Calculated properties

* H–Si(100)(2×1) with one Si–H bond per dimer atom, O atom (in C2HCoO2; bonded to C; one of 2 alike) of the adsorbed product of the step Si-H* + CoCp(CO)2 → Si-Co(CO)2* + CpH, areal coverage of 0.85 per square nanometer: r²SCAN ΔSCF on r²SCAN+rVV10 geometries (remark: not checked against measurements; the product may have lower forms) core-level O 1s binding-energy shift (relative to O bonded to C in gaseous CoCp(CO)2) -1.79 eV, initial-state part of the O 1s shift (relative to O bonded to C in gaseous CoCp(CO)2) 0.01 eV, final-state (screening) part of the O 1s shift (relative to O bonded to C in gaseous CoCp(CO)2) -1.80 eV
* InGaZnO$_{4}$ (amorphous, quench rate = 270 K/ps), O atom (neighbours Ga at 1.84 Å (which has 4 O), Zn at 1.97 Å (4 O), In at 2.08 Å (3 O); 2.93 Å from the defect) at an O vacancy with one H 3.5 Å away (charge -1; as H on metal; the missing O was bonded to 1 In and 3 Zn; the metals nearest to the vacant site are In at 1.6 Å, In at 1.8 Å, Zn at 2.0 Å, Zn at 3.6 Å and In at 3.9 Å): LAK ΔSCF on r²SCAN geometries (remark: not checked against measurements; a learned potential made the glass; metals trap two of the electrons, and in HSE06 such forms are almost never as stable as charge +1; includes a lasting rearrangement of the glass; without the cell's charged background, about 0.2 eV higher per unit of positive charge) oxygen 1s core-level binding energy minus its mean value in the film without defects 0.66 eV
* La-doped HfO2/SiO2 on Si(001), O atom (bonded to 2 Si at 1.63 to 1.64 Å with an angle of 142°; 3.8 Å from the defect's centre; 2.0 Å into the amorphous SiO2 from the SiO2/HfO2 interface nearest the channel's lower face) at a Si dangling bond (backed by two Si and one O) with added OH (charge 0; 0.7 Å into the amorphous SiO2 from the Si/SiO2 interface at the channel's lower face) in a stack: r²SCAN ΔSCF on HSE06 geometries (remark: atoms' shifts narrowly missed their lab check; one small model of the interface) O 1s CLS vs. the same atom with the defect absent 0.09 eV
* (111)-oriented bixbyite In$_{2}$O$_{3}$ with a bare surface, O atom (bonded to Mo, and to In of the surface) of intact adsorbed MoO2Cl2, areal coverage of 0.56 per square nanometer: r²SCAN ΔSCF on r²SCAN+rVV10 geometries (remark: not checked against measurements; at best metastable, as a reacted form is lower; less sure, as electrons probably drifted into a level that the hole pulls down) ΔBE(O 1s) vs. O bonded to Mo in MoO$_{2}$Cl$_{2}$(g) -1.95 eV, final-state term of ΔBE(O 1s) vs. gas-phase MoO$_{2}$Cl$_{2}$ (reference O bonded to Mo) -1.53 eV
* amorphous In-Ga mixed oxide with a molar In-to-Ga ratio of 1:1, O atom (neighbours Ga at 1.89 Å (which has 4 O), Ga at 1.93 Å (4 O), Ga at 1.94 Å (4 O); 2.34 Å from the defect) at an O vacancy (charge 0; the missing O was bonded to 2 In and 2 Ga; nearest metals In at 2.0 Å, Ga at 2.0 Å, Ga at 2.4 Å, In at 2.9 Å and In at 3.4 Å): LAK ΔSCF on r²SCAN geometries (remark: not checked against measurements; a learned potential made the glass) oxygen 1s core-level binding energy minus its mean value in the film without defects 0.95 eV
* bixbyite-In$_{2}$O$_{3}$(001)/a-Al$_{2}$O$_{3}$ heterostructure, O atom (bonded to 1 H at 0.98 Å and 2 Al at 1.84 to 1.90 Å; bonded to the added H; 1.7 Å into the amorphous Al2O3 from the interface) at W on In's site with added H (charge +3; spin moment 1 μB; at the interface) in a stack: PBEsol ΔSCF on HSE06 geometries (remark: atoms' shifts narrowly missed their lab check; one small model of the interface; the mean of any spin-split line; includes a wider rearrangement of the stack; includes this model's interface dipole) core-level O 1s binding-energy shift (relative to the mean line inside the bixbyite In2O3 without the defect) 3.29 eV
* amorphous In-Ga-Zn-O (In:Ga:Zn = 1:1:4), O atom (neighbours Ga at 1.82 Å (which has 4 O), Zn at 1.90 Å (3 O), Zn at 1.95 Å (4 O); 3.13 Å from the defect) at an O vacancy (charge 0; the missing O was bonded to 3 Zn; nearest metals Zn at 1.6 Å, Zn at 1.7 Å, Zn at 2.1 Å, Zn at 3.0 Å and Zn at 3.0 Å): LAK ΔSCF on r²SCAN geometries (remark: not checked against measurements; a learned potential made the glass) oxygen 1s core-level binding energy minus its mean value in the film without defects -0.16 eV
* all-amorphous HfO$_{2}$-on-Al$_{2}$O$_{3}$ stack, O atom (bonded to 2 Al at 1.78 to 1.79 Å and 1 Hf at 2.04 Å; 3.3 Å from the defect's centre; 1.0 Å into the amorphous Al2O3 from the interface) at interstitial H (charge +1; 0.6 Å into the amorphous HfO2 from the interface) in a stack: PBEsol ΔSCF on HSE06 geometries (remark: atoms' shifts narrowly missed their lab check; one small model of the interface; includes a wider rearrangement of the stack) O 1s CLS vs. the same atom with the defect absent 0.12 eV, initial-state contribution to the O 1s core-level shift relative to the same atom without the defect 0.14 eV, O 1s chemical shift due to final-state effects, relative to the same atom in the defect-free system -0.02 eV
* all-amorphous Al$_{2}$O$_{3}$-on-InGaZnO$_{4}$ stack, O atom (bonded to 1 S at 1.54 Å, 1 Al at 1.87 Å and 1 In at 2.43 Å; bonded to the added S; at the interface) at an O vacancy with added S (charge +6; 0.9 Å into the amorphous InGaZnO4 from the interface) in a stack: r²SCAN ΔSCF on HSE06 geometries (remark: atoms' shifts narrowly missed their lab check; one small model of the interface; includes a wider rearrangement of the stack; an unsure alignment; atoms move off their sites) O 1s CLS vs. the same atom with the defect absent 4.13 eV
* amorphous In-Ga-Zn-O (In:Ga:Zn = 1:2:1), O atom (neighbours Ga at 1.86 Å (which has 4 O), Ga at 1.87 Å (5 O), Zn at 2.13 Å (4 O), In at 2.57 Å (7 O); 2.49 Å from the defect) at interstitial H (charge -1; as H on metal; nearest metals Zn at 1.7 Å, Ga at 1.9 Å, Zn at 2.4 Å, Ga at 2.5 Å and In at 3.4 Å): LAK ΔSCF on r²SCAN geometries (remark: not checked against measurements; a learned potential made the glass; usually not the lowest form at this charge; without the cell's charged background, about 0.2 eV higher per unit of positive charge) oxygen 1s core-level binding energy minus its mean value in the film without defects -0.46 eV
* amorphous In-Ga oxide (In:Ga = 1:2), O atom (neighbours Ga at 1.80 Å (which has 4 O), Ga at 1.86 Å (4 O), In at 2.22 Å (5 O)), defect-free, quenched sample 8: LAK ΔSCF on r²SCAN geometries (remark: not checked against measurements; a learned potential made the glass) oxygen 1s core-level binding energy minus its mean value in the film without defects -0.21 eV
* beta-gallium oxide, In$_\text{Ga}$–Ti$_\text{Ga}$ complex, charge +1, on the Ga site with 6 O at 1.94 to 2.07 Å, atom: O with 1 Ga at 1.87 Å, 1 Ti at 1.87 Å and 1 In at 2.16 Å, 1.9 Å from the defect: PBEsol ΔSCF on r²SCAN geometries (remark: such values missed their lab check) O 1s binding energy shift with respect to the corresponding site in the pristine bulk 0.59 eV, O 1s core-level binding energy shift relative to the average over O sites in the perfect crystal 0.37 eV